Simulation summary

1. the gas-phase reaction Si2H6 + HF → SiH2(SiH3)F + H2: PBE0-D3(BJ) magnitude of the transition state's imaginary frequency 1114 cm-1, F-H distance in the transition state (breaking bond) 1.232 Å, Si-H distance in the transition state (breaking bond) 1.702 Å, H-H distance in the transition state (forming bond) 0.953 Å, Si-F distance in the transition state (forming bond) 1.973 Å
2. gas-phase reaction GeH3(OEt) → GeH4 + MeCHO: PBE0-D3(BJ) magnitude of the transition state's imaginary frequency 811 cm-1, C-H distance in the transition state (breaking bond) 1.356 Å, Ge-O distance in the transition state (breaking bond) 2.183 Å, Ge-H distance in the transition state (forming bond) 1.721 Å
3. gas-phase reaction TiCpH(NMe2)2 → TiCp(NMe2) + HNMe2: PBE0-D3(BJ) magnitude of the transition state's imaginary frequency 1338 cm-1, Ti-H distance in the transition state (breaking bond) 1.796 Å, Ti-N distance in the transition state (breaking bond) 2.016 Å, N-H distance in the transition state (forming bond) 1.350 Å
4. gas-phase reaction Ta(NEt2)5 + H2S → Ta(NEt2)4(SH) + HNEt2: PBE0-D3(BJ) magnitude of the transition state's imaginary frequency 546 cm-1, S-H distance in the transition state (breaking bond) 1.501 Å, Ta-N distance in the transition state (breaking bond) 2.187 Å, N-H distance in the transition state (forming bond) 1.555 Å, Ta-S distance in the transition state (forming bond) 3.033 Å
5. gas-phase reaction HfCl3(NEt2) → HfCl3(NHEt) + C2H4: PBE0-D3(BJ) magnitude of the transition state's imaginary frequency 683 cm-1, C-H distance in the transition state (breaking bond) 1.847 Å, N-C distance in the transition state (breaking bond) 1.581 Å, N-H distance in the transition state (forming bond) 1.107 Å
6. gas-phase reaction Al(CH3CH(CH3)O)(N(CH3)2)2 → Al(CH3CH(CH2)O)(N(CH3)2) + HN(CH3)2: PBE0-D3(BJ) magnitude of the transition state's imaginary frequency 1426 cm-1, C-H distance in the transition state (breaking bond) 1.49 Å, Al-N distance in the transition state (breaking bond) 1.906 Å, N-H distance in the transition state (forming bond) 1.309 Å
7. gas-phase reaction SnH3(NEtMe) → SnH4 + MeN=CHMe: PBE0-D3(BJ) magnitude of the transition state's imaginary frequency 1053 cm-1, C-H distance in the transition state (breaking bond) 1.516 Å, Sn-N distance in the transition state (breaking bond) 2.340 Å, Sn-H distance in the transition state (forming bond) 1.957 Å
8. gas-phase reaction Al(NEt2)3 + H2S → Al(NEt2)2(SH) + HNEt2: PBE0-D3(BJ) magnitude of the transition state's imaginary frequency 120 cm-1, S-H distance in the transition state (breaking bond) 1.404 Å, Al-N distance in the transition state (breaking bond) 1.841 Å, N-H distance in the transition state (forming bond) 1.871 Å, Al-S distance in the transition state (forming bond) 2.676 Å
9. gas-phase reaction SiH3(OH) → SiH2 + H2O: PBE0-D3(BJ) magnitude of the transition state's imaginary frequency 1535 cm-1, Si-H distance in the transition state (breaking bond) 1.627 Å, Si-O distance in the transition state (breaking bond) 1.900 Å, O-H distance in the transition state (forming bond) 1.258 Å
10. gas-phase reaction SnH3(NiPr2) → SnH2 + HNiPr2: PBE0-D3(BJ) magnitude of the transition state's imaginary frequency 1315 cm-1, Sn-H distance in the transition state (breaking bond) 1.769 Å, Sn-N distance in the transition state (breaking bond) 2.175 Å, N-H distance in the transition state (forming bond) 1.638 Å
11. gas-phase reaction CoCp(chd) + NH3 → Co(NH2)(chd) + CpH, chd: 1,3-cyclohexadiene: PBE0-D3(BJ) magnitude of the transition state's imaginary frequency 562 cm-1, N-H distance in the transition state (breaking bond) 1.599 Å, Co-C distance in the transition state (breaking bond) 3.031 Å, C-H distance in the transition state (forming bond) 1.211 Å, Co-N distance in the transition state (forming bond) 1.892 Å
12. gas-phase reaction cyclo[C(CH2CH3)(SiI3)CHCHCHCH] → cyclo[C(CHCH3)CHCHCHCH] + SiHI3: PBE0-D3(BJ) magnitude of the transition state's imaginary frequency 306 cm-1, C-H distance in the transition state (breaking bond) 1.832 Å, Si-C distance in the transition state (breaking bond) 2.381 Å, Si-H distance in the transition state (forming bond) 1.518 Å